Calculated properties

Crystal; Space group; Functional; Remark; Enthalpy of mixing ΔH_mix from the Fm-3m end members Cs2NaAsBr6 and Cs2NaAsCl6 [meV atom⁻¹]
Cs2NaAsBr2Cl4; I4/mmm; WC; doubtful: the cell and its end members may not have kept one structure; 6.081